Computed values

formula & system & functional & remark & result \\
\hline
single gas-phase pair of neutral B and Cu atoms & lowest-energy state found, with respect to the isolated atoms & scalar-relativistic LDA & not checked against measurements & interaction energy at a separation of 1.4 Å -0.889 eV; interaction energy at a separation of 1.5 Å -2.239 eV; interaction energy at a separation of 1.6 Å -3.030 eV \\
an isolated pair of neutral Pd and W atoms & lowest electronic state found, relative to the separate atoms & scalar-relativistic LDA & not checked against measurements & interaction energy at a separation of 0.9 Å 388.8 eV; interaction energy at a separation of 1 Å 232.9 eV \\
single gas-phase pair of neutral Nb and Pd atoms & lowest-energy state found, with respect to the isolated atoms & scalar-relativistic PBE0 & not checked against measurements & interaction energy at a separation of 0.7 Å 920.5 eV; interaction energy at a separation of 0.8 Å 540.3 eV; interaction energy at a separation of 0.9 Å 317.9 eV; interaction energy at a separation of 1 Å 190.9 eV; interaction energy at a separation of 1.1 Å 116.7 eV; interaction energy at a separation of 1.2 Å 71.59 eV \\
single gas-phase pair of neutral He and Ru atoms & lowest-energy state found, with respect to the isolated atoms & scalar-relativistic LDA & not checked against measurements & interaction energy at a separation of 0.7 Å 65.88 eV; interaction energy at a separation of 0.8 Å 39.17 eV; interaction energy at a separation of 0.9 Å 23.41 eV; interaction energy at a separation of 1 Å 13.81 eV; interaction energy at a separation of 1.1 Å 7.941 eV; interaction energy at a separation of 1.2 Å 4.406 eV \\